DFT results

CaMnB2O6 [#15] by DFT (r2SCAN) => calculated density 4.08 g/cm^3, energy relative to the most stable decomposition products 80 meV/atom, atomization energy per atom 6.05 eV per atom